Calculated properties

formula; system; functional; remark; stable charge q for E_F at the VBM of orthorhombic HfO₂ [e]; thermodynamically stable charge state at E_F = E_CBM of orthorhombic HfO₂ [e]
O interstitial near the o-HfO₂(100)/a-SiO₂ interface; 5.6 Å into the orthorhombic HfO2 from interface 2, bonded to 3 Hf + 1 O at charge 0, bonded to 3 Hf at charge -2; HISS; "one site in one model; shallow levels aren't counted"; 0.00; -2